DFT results

crystal, case, functional, remark, result
clean Si(001)-(2×1) apart from the reaction site, "reaction GeH2C4H9* → GeH2* + H* + CH2C(CH3)2(g) (β-hydride elimination; the group's β H atom goes to a surface Si atom that is three or more bonds from its site) at the two atoms of one dimer (Si-GeH2C4H9 and Si-H), surface cell area 2.36 nm²", HSE06-D3(BJ)//r²SCAN+rVV10, not checked against measurements; a lower path may exist; the saddle covers only part of the step, "reaction barrier referenced to the starting point of the path 1.10 eV; Ea,rev (from adsorbed products) 0.06 eV; overall energy barrier including desorption (largest rise from any state to a later one) 2.24 eV"
amorphous SiO₂ with 4.1 OH/nm², "reaction O-[C3H9Si]* + Ru(acac)2(CO)2 → O-Ru(acac)(CO)2* + [C3H9Si]acac (Ru(acac)2(CO)2 = bis(acetylacetonato)dicarbonylruthenium) at a full inhibitor layer of (dimethylamino)trimethylsilane (bound by SiMe3(NMe2) + H* → SiC3H9* + C2H7N; 2.8 per nm²), less one molecule per cell,, 1.45 nm² surface unit cell", ωB97M-V//r²SCAN+rVV10, not checked against measurements; a higher saddle may lie on the way; crowded by its periodic images; one patch of a glass that a learned potential made; the slab has a lower form, ΔE‡ (from the adsorbed state) 2.81 eV